DFT results

BSe, two-dimensional crystal, parallel-stacked bilayer, Se on top of B; DFT-LDA; ionization energy 5.6 eV